Relaxed structures from a DFT study of Ti on Ga's site at the As core of the 30° Shockley partial in GaAs (F-43m)

They can include metastable forms and reference structures, such as a clean host or a free molecule. Learned potentials proposed many of the starting structures, and made any amorphous part.

The defect in the dipole's cell (As288Ga287Ti, net moment 1 μB), relaxed in r2SCAN:
576
Lattice="21.4436 -19.6645 0.9696 20.3312 19.6645 -0.8532 0 0 16.0337" pbc="T T T"
As 12.495 9.411 -0.365
Ga 28.724 10.224 -0.287
As 17.2 6.135 -0.185
As 24.153 6.121 -0.153
Ga 19.52 6.942 -0.152
Ga 26.459 6.936 -0.206
As 19.491 9.394 -0.165
As 26.427 9.387 -0.21
Ga 14.831 10.218 -0.235
Ga 21.807 10.206 -0.159
As 14.856 12.678 -0.208
Ga 24.113 13.473 -0.152
As 21.915 2.85 -0.07
Ga 17.267 3.685 -0.114
Ga 24.22 3.669 -0.098
As 21.804 12.66 -0.124
Ga 17.188 13.488 -0.134
As 24.132 15.926 -0.078
Ga 22.027 0.398 0.047
As 17.251 15.944 -0.048
Ga 19.581 16.777 -0.021
Ga 15.21 0.419 0.066
Ga 26.861 -2.858 0.235
As 12.958 -0.435 0.172
Ga 12.982 -2.904 0.304
As 31.643 -3.583 0.392
Ga 10.73 -6.301 0.474
Ga 31.623 -6.064 0.491
As 10.756 -3.89 0.484
As 8.393 -7.006 0.596
Ga 6.094 -2.912 0.714
As 6.121 -0.441 0.836
Ga 33.999 -2.806 0.859
Ga 3.888 0.437 0.956
As 41.223 -0.424 1.097
Ga 38.933 0.411 1.158
As 4.184 2.882 1.185
Ga 6.527 3.686 1.232
As 34.162 -0.364 1.277
As 6.634 6.144 1.358
Ga 34.488 3.747 1.504
As 34.526 6.189 1.535
Ga 8.977 6.956 1.535
Ga 11.329 10.26 1.611
As 11.409 2.863 1.7
As 32.189 2.995 1.674
As 13.696 6.138 1.717
Ga 29.909 6.995 1.671
As 29.892 9.435 1.694
As 9.565 -0.605 1.769
Ga 13.75 3.681 1.801
Ga 27.68 3.677 1.849
As 27.623 6.134 1.789
Ga 16.024 6.949 1.804
As 16.005 9.405 1.782
As 22.963 9.388 1.841
Ga 18.33 10.214 1.837
Ga 25.272 10.201 1.803
As 25.264 12.653 1.834
As 18.436 2.857 1.914
As 25.383 2.854 1.91
Ga 20.748 3.671 1.922
As 20.682 6.123 1.861
Ga 22.994 6.936 1.852
As 18.341 12.67 1.873
Ga 20.66 13.487 1.892
As 23.22 -0.421 2.049
As 30.042 -0.409 1.954
Ga 25.52 0.402 2.009
As 20.709 15.943 1.975
Ga 23.025 16.772 1.957
As 16.279 -0.415 2.122
Ga 11.744 0.425 2.108
Ga 18.577 0.408 2.074
As 18.727 -16.789 2.207
Ga 21.037 -15.957 2.173
As 21.104 -13.503 2.249
As 21.044 -3.686 2.193
Ga 16.409 -2.867 2.222
Ga 23.356 -2.872 2.192
Ga 16.497 -12.669 2.311
Ga 23.424 -12.685 2.256
As 16.502 -10.219 2.336
As 23.449 -10.228 2.287
Ga 18.811 -9.406 2.29
Ga 25.773 -9.414 2.328
As 18.789 -6.953 2.276
As 25.767 -6.957 2.304
Ga 21.101 -6.139 2.257
As 14.117 -3.703 2.315
As 28.052 -3.679 2.283
Ga 30.373 -2.821 2.319
Ga 14.155 -6.157 2.355
Ga 28.092 -6.134 2.375
Ga 9.555 -2.996 2.412
Ga 32.169 0.654 2.375
As 30.444 -10.24 2.468
Ga 11.876 -9.44 2.467
As 11.861 -6.997 2.498
As 32.793 -6.93 2.532
Ga 7.235 -6.198 2.615
As 7.25 -3.753 2.668
Ga 7.441 0.407 2.727
Ga 35.136 -6.147 2.754
As 35.19 -3.69 2.841
Ga 37.546 -2.889 2.935
As 2.831 -0.427 2.973
Ga 0.547 0.419 3.034
As 37.789 -0.436 3.145
Ga 35.506 0.367 3.242
As 7.744 2.812 3.203
As 35.615 2.856 3.459
As 10.182 6.084 3.543
Ga 33.379 6.989 3.56
As 12.504 9.421 3.644
Ti 10.132 3.549 3.721
Ga 31.083 3.846 3.688
As 31.05 6.261 3.679
Ga 12.503 6.952 3.691
Ga 28.737 10.223 3.718
As 28.841 2.86 3.841
As 17.193 6.125 3.826
Ga 26.466 6.947 3.799
As 19.492 9.393 3.843
As 26.433 9.398 3.797
Ga 14.836 10.228 3.774
Ga 21.809 10.209 3.85
As 14.85 12.688 3.804
As 14.93 2.854 3.854
As 21.919 2.853 3.935
Ga 17.256 3.671 3.898
Ga 24.221 3.67 3.908
As 24.161 6.124 3.853
Ga 19.514 6.938 3.858
As 21.817 12.666 3.883
Ga 17.182 13.491 3.88
Ga 24.131 13.485 3.856
As 24.18 15.944 3.929
Ga 22.062 0.402 4.044
Ga 28.913 0.379 3.979
As 17.234 15.946 3.973
Ga 19.562 16.775 3.994
As 19.768 -0.418 4.068
As 26.627 -0.423 4.057
Ga 15.057 0.409 4.095
As 22.178 -16.784 4.171
Ga 17.576 -15.964 4.229
Ga 24.506 -15.953 4.182
As 17.578 -3.69 4.222
As 24.531 -3.693 4.22
Ga 19.879 -2.869 4.188
As 12.733 -0.435 4.217
As 17.638 -13.505 4.298
As 24.583 -13.498 4.263
Ga 19.948 -12.684 4.262
Ga 26.916 -12.685 4.322
As 19.965 -10.227 4.291
As 26.95 -10.224 4.345
Ga 22.281 -9.411 4.287
As 15.327 -6.964 4.343
As 22.265 -6.957 4.271
Ga 17.631 -6.142 4.282
Ga 24.586 -6.145 4.293
Ga 12.94 -2.884 4.307
Ga 26.848 -2.867 4.252
As 13.049 -10.24 4.438
Ga 15.349 -9.412 4.352
As 29.298 -6.933 4.406
As 31.659 -3.583 4.398
Ga 29.284 -9.406 4.453
Ga 10.67 -6.139 4.489
Ga 31.629 -6.065 4.498
As 10.636 -3.659 4.503
As 8.384 -6.993 4.603
Ga 6.168 -2.905 4.723
As 6.411 -0.443 4.82
Ga 34.04 -2.845 4.852
Ga 4.087 0.411 4.938
Ga 32.255 0.649 4.859
As 41.151 -0.424 5.127
Ga 38.863 0.415 5.201
As 4.238 2.868 5.201
Ga 6.585 3.67 5.234
As 34.379 -0.431 5.273
As 6.652 6.134 5.351
Ga 34.509 3.752 5.483
As 34.534 6.193 5.543
Ga 8.999 6.921 5.535
As 32.227 2.975 5.637
Ga 11.331 10.257 5.622
As 13.679 6.112 5.732
Ga 29.903 7.004 5.709
As 29.889 9.441 5.713
As 11.449 2.731 5.788
Ga 13.761 3.647 5.848
Ga 27.671 3.682 5.827
As 27.617 6.138 5.797
Ga 16.011 6.936 5.813
As 16 9.395 5.789
As 22.962 9.386 5.849
Ga 18.327 10.208 5.844
Ga 25.271 10.196 5.813
As 25.259 12.646 5.849
As 30.243 -0.352 5.947
As 18.442 2.857 5.92
As 25.376 2.854 5.919
Ga 20.753 3.67 5.928
As 20.684 6.123 5.868
Ga 22.996 6.934 5.857
As 18.344 12.664 5.877
Ga 20.663 13.486 5.895
Ga 18.596 0.407 6.046
Ga 25.483 0.401 6.047
As 20.717 15.942 5.973
Ga 23.032 16.779 5.951
As 16.304 -0.422 6.068
As 23.193 -0.424 6.076
As 18.713 -16.786 6.22
Ga 21.028 -15.955 6.186
As 21.04 -3.688 6.207
Ga 16.411 -2.874 6.216
Ga 23.351 -2.874 6.204
As 21.1 -13.5 6.259
Ga 16.503 -12.666 6.317
Ga 23.42 -12.677 6.267
As 16.503 -10.217 6.348
As 23.45 -10.221 6.295
Ga 18.811 -9.405 6.302
Ga 25.777 -9.407 6.338
As 18.787 -6.952 6.29
As 25.775 -6.949 6.312
Ga 14.161 -6.163 6.349
Ga 21.098 -6.14 6.27
As 14.119 -3.711 6.292
As 28.075 -3.66 6.287
Ga 30.401 -2.784 6.317
Ga 11.672 0.354 6.331
Ga 11.876 -9.444 6.441
As 11.864 -7.003 6.438
Ga 28.104 -6.121 6.381
As 30.455 -10.264 6.48
As 32.79 -6.932 6.544
Ga 7.23 -6.214 6.633
Ga 9.526 -3.006 6.631
As 7.228 -3.774 6.716
Ga 35.13 -6.146 6.775
As 35.174 -3.688 6.877
As 2.867 -0.418 6.913
Ga 7.361 0.439 6.943
Ga 37.525 -2.878 6.957
Ga 0.579 0.421 6.99
As 37.705 -0.418 7.2
As 9.528 -0.615 7.268
Ga 35.409 0.444 7.333
As 7.766 2.859 7.274
As 35.598 2.902 7.48
As 10.161 6.074 7.594
Ga 33.371 6.994 7.566
Ga 10.172 3.589 7.66
Ga 31.084 3.728 7.673
As 31.069 6.18 7.676
Ga 12.492 6.933 7.705
As 12.496 9.407 7.653
Ga 28.723 10.222 7.73
As 28.813 2.884 7.838
As 17.2 6.134 7.834
Ga 26.458 6.935 7.81
As 26.427 9.386 7.807
Ga 14.831 10.216 7.782
As 14.856 12.676 7.809
Ga 28.999 0.44 7.911
As 14.972 2.849 7.878
As 21.915 2.85 7.947
Ga 17.279 3.683 7.91
Ga 24.22 3.669 7.919
As 24.152 6.121 7.864
Ga 19.52 6.942 7.866
As 19.491 9.395 7.853
Ga 21.808 10.207 7.858
As 21.807 12.662 7.893
Ga 17.188 13.488 7.883
Ga 24.116 13.477 7.866
As 24.139 15.932 7.94
As 26.699 -0.411 8.033
As 17.251 15.943 7.969
Ga 19.581 16.777 7.996
As 19.726 -0.417 8.086
Ga 15.229 0.408 8.086
Ga 22.027 0.398 8.064
As 22.189 -16.784 8.17
Ga 17.576 -15.958 8.246
Ga 24.516 -15.955 8.181
As 17.561 -3.686 8.234
As 24.541 -3.685 8.226
Ga 19.866 -2.868 8.198
As 12.994 -0.483 8.207
As 17.637 -13.5 8.309
As 24.589 -13.5 8.262
Ga 19.948 -12.681 8.273
Ga 26.926 -12.698 8.321
As 19.968 -10.225 8.3
Ga 22.284 -9.409 8.297
As 22.271 -6.954 8.279
Ga 17.618 -6.14 8.292
Ga 24.591 -6.14 8.3
Ga 12.996 -2.938 8.323
Ga 26.86 -2.858 8.252
As 13.028 -10.221 8.447
As 26.952 -10.233 8.351
Ga 15.337 -9.412 8.361
As 15.312 -6.96 8.356
As 29.295 -6.94 8.412
As 31.642 -3.586 8.409
Ga 29.286 -9.416 8.46
Ga 10.73 -6.308 8.49
Ga 31.623 -6.067 8.509
As 10.758 -3.9 8.5
As 8.392 -7.009 8.613
Ga 6.102 -2.9 8.735
Ga 33.998 -2.807 8.876
As 6.145 -0.425 8.87
Ga 3.905 0.443 8.979
As 41.222 -0.424 9.114
Ga 38.932 0.412 9.175
As 4.221 2.885 9.215
As 34.16 -0.365 9.294
Ga 6.584 3.688 9.271
As 6.638 6.145 9.377
Ga 34.486 3.748 9.521
As 34.525 6.19 9.552
Ga 8.984 6.927 9.559
Ga 11.329 10.255 9.63
As 11.433 2.803 9.731
As 32.188 2.995 9.69
As 13.691 6.131 9.738
Ga 29.909 6.994 9.688
As 29.892 9.433 9.71
As 9.583 -0.626 9.791
Ga 13.748 3.675 9.828
As 27.622 6.133 9.806
Ga 16.02 6.946 9.822
As 16.002 9.402 9.8
Ga 25.272 10.2 9.82
As 18.442 2.856 9.937
As 25.383 2.854 9.927
Ga 20.753 3.671 9.941
Ga 27.68 3.677 9.866
As 20.682 6.123 9.879
Ga 22.995 6.936 9.869
As 22.963 9.388 9.858
Ga 18.328 10.213 9.854
As 18.34 12.669 9.89
As 25.263 12.651 9.851
Ga 20.66 13.487 9.908
As 30.041 -0.409 9.97
Ga 25.52 0.402 10.025
As 20.71 15.943 9.992
Ga 23.026 16.774 9.973
As 16.287 -0.418 10.146
As 23.219 -0.421 10.066
Ga 11.766 0.389 10.117
Ga 18.584 0.407 10.095
As 18.727 -16.789 10.223
Ga 21.038 -15.957 10.189
As 21.043 -3.686 10.21
Ga 16.413 -2.87 10.242
Ga 23.355 -2.872 10.209
As 21.106 -13.502 10.264
Ga 16.496 -12.668 10.328
Ga 23.426 -12.684 10.272
As 23.449 -10.228 10.302
Ga 18.809 -9.405 10.307
Ga 25.774 -9.415 10.343
As 18.788 -6.953 10.293
As 25.767 -6.958 10.319
Ga 21.1 -6.138 10.274
As 14.123 -3.713 10.342
As 28.052 -3.68 10.298
Ga 30.372 -2.821 10.335
As 16.501 -10.218 10.353
Ga 14.158 -6.165 10.377
Ga 28.093 -6.137 10.389
Ga 9.557 -3.014 10.431
Ga 32.168 0.655 10.393
As 30.451 -10.26 10.493
Ga 11.876 -9.443 10.485
As 11.862 -7 10.516
As 32.793 -6.934 10.549
Ga 7.234 -6.202 10.632
As 7.25 -3.758 10.686
Ga 35.135 -6.15 10.771
Ga 7.493 0.415 10.761
As 35.189 -3.692 10.858
Ga 37.545 -2.89 10.952
As 2.833 -0.425 10.987
Ga 0.548 0.42 11.049
As 37.787 -0.437 11.16
Ga 35.505 0.366 11.258
As 7.794 2.829 11.27
As 35.613 2.856 11.474
Ga 10.166 3.59 11.639
As 10.163 6.074 11.603
Ga 33.378 6.989 11.577
Ga 31.083 3.846 11.705
As 31.05 6.261 11.696
Ga 12.492 6.932 11.714
As 12.494 9.407 11.663
Ga 28.737 10.222 11.735
As 17.192 6.126 11.843
Ga 26.466 6.946 11.816
As 26.433 9.398 11.813
Ga 14.827 10.221 11.791
As 14.846 12.683 11.821
As 14.93 2.854 11.874
As 28.841 2.86 11.858
Ga 17.256 3.672 11.917
Ga 24.223 3.67 11.926
As 24.161 6.123 11.87
Ga 19.514 6.938 11.875
As 19.491 9.393 11.86
Ga 21.809 10.209 11.866
As 21.817 12.666 11.9
Ga 17.179 13.488 11.897
Ga 24.131 13.486 11.872
As 24.181 15.945 11.945
Ga 28.913 0.379 11.995
As 21.922 2.852 11.954
As 17.232 15.944 11.989
Ga 19.56 16.774 12.009
As 19.77 -0.419 12.089
As 26.627 -0.423 12.073
Ga 15.059 0.41 12.115
Ga 22.064 0.402 12.063
As 22.181 -16.783 12.185
Ga 17.573 -15.963 12.244
Ga 24.51 -15.952 12.194
As 17.579 -3.69 12.243
As 24.531 -3.693 12.236
Ga 19.881 -2.87 12.207
As 12.735 -0.436 12.238
As 17.638 -13.504 12.313
As 24.583 -13.497 12.279
Ga 19.948 -12.683 12.277
Ga 26.915 -12.684 12.34
As 19.964 -10.226 12.307
Ga 22.28 -9.41 12.303
As 22.265 -6.956 12.287
Ga 17.631 -6.142 12.301
Ga 24.586 -6.146 12.309
Ga 12.94 -2.885 12.329
Ga 26.848 -2.867 12.267
As 26.95 -10.223 12.361
Ga 15.349 -9.412 12.372
As 15.328 -6.964 12.367
As 29.298 -6.932 12.42
As 31.659 -3.583 12.414
As 13.049 -10.24 12.456
Ga 29.284 -9.405 12.468
Ga 10.671 -6.143 12.507
Ga 31.629 -6.065 12.514
As 10.637 -3.664 12.523
As 8.385 -6.995 12.62
Ga 6.168 -2.903 12.737
As 6.413 -0.438 12.829
Ga 34.039 -2.845 12.869
Ga 32.255 0.65 12.875
Ga 4.086 0.416 12.95
As 41.148 -0.425 13.14
Ga 38.861 0.415 13.215
As 4.242 2.874 13.212
As 34.378 -0.431 13.29
Ga 6.59 3.678 13.269
As 6.644 6.14 13.374
Ga 34.509 3.752 13.5
As 34.534 6.193 13.56
Ga 8.983 6.938 13.562
Ga 11.327 10.259 13.637
As 11.38 2.792 13.739
As 32.227 2.975 13.654
As 13.678 6.116 13.75
Ga 29.903 7.005 13.726
As 29.89 9.442 13.731
Ga 13.721 3.654 13.84
Ga 27.672 3.682 13.845
As 27.618 6.138 13.815
Ga 16.011 6.937 13.83
As 15.998 9.395 13.806
Ga 25.271 10.196 13.829
As 18.442 2.857 13.937
As 25.377 2.854 13.937
Ga 20.753 3.67 13.946
As 20.684 6.122 13.885
Ga 22.996 6.934 13.874
As 22.962 9.386 13.866
Ga 18.326 10.208 13.86
As 25.258 12.645 13.865
As 18.342 12.664 13.894
Ga 20.662 13.485 13.911
As 30.243 -0.351 13.964
As 20.714 15.941 13.989
Ga 23.029 16.778 13.965
As 16.3 -0.419 14.091
As 23.195 -0.424 14.094
Ga 18.593 0.408 14.065
Ga 25.484 0.4 14.064
As 18.709 -16.787 14.233
Ga 21.023 -15.954 14.196
As 21.041 -3.688 14.225
Ga 16.411 -2.871 14.235
Ga 23.352 -2.874 14.222
As 21.099 -13.499 14.274
Ga 16.503 -12.667 14.334
Ga 23.418 -12.675 14.281
As 23.448 -10.22 14.31
Ga 18.812 -9.405 14.319
As 18.788 -6.953 14.308
As 25.775 -6.947 14.328
Ga 21.1 -6.14 14.287
As 14.116 -3.701 14.317
As 28.075 -3.657 14.302
Ga 30.401 -2.783 14.333
Ga 11.622 0.393 14.307
As 16.504 -10.218 14.366
Ga 25.775 -9.406 14.353
Ga 14.159 -6.157 14.371
Ga 28.103 -6.118 14.395
As 30.449 -10.252 14.498
Ga 11.877 -9.443 14.46
As 11.864 -7.001 14.458
As 32.79 -6.93 14.56
Ga 7.229 -6.216 14.649
Ga 9.523 -3.006 14.647
As 7.226 -3.776 14.729
Ga 35.13 -6.146 14.791
As 35.175 -3.688 14.894
As 2.86 -0.419 14.922
Ga 37.525 -2.878 14.973
Ga 0.573 0.42 15.002
Ga 7.347 0.436 14.957
As 37.705 -0.418 15.217
As 9.513 -0.612 15.277
Ga 35.41 0.444 15.349
As 7.749 2.856 15.297
As 35.598 2.902 15.496
Ga 10.14 3.619 15.649
As 10.151 6.097 15.607
Ga 33.371 6.994 15.584
Ga 31.085 3.728 15.691
As 31.07 6.181 15.693
Ga 12.488 6.939 15.721
Ga 29 0.44 15.929
As 14.954 2.857 15.873
As 28.814 2.884 15.856
As 19.725 -0.417 16.104
As 26.701 -0.411 16.05
As 22.178 -16.784 16.18
Ga 24.501 -15.952 16.182
As 24.542 -3.685 16.243
Ga 19.867 -2.868 16.215
Ga 17.577 -15.959 16.262
As 17.638 -13.502 16.326
As 24.583 -13.498 16.277
Ga 19.948 -12.682 16.289
Ga 26.918 -12.693 16.342
As 19.969 -10.226 16.317
Ga 22.284 -9.409 16.314
As 22.272 -6.954 16.296
Ga 17.619 -6.139 16.31
Ga 24.592 -6.14 16.317
As 17.562 -3.686 16.251
As 26.949 -10.228 16.367
Ga 15.337 -9.411 16.378
As 15.313 -6.959 16.373
As 29.292 -6.929 16.428
As 13.028 -10.22 16.464
Ga 29.279 -9.4 16.471
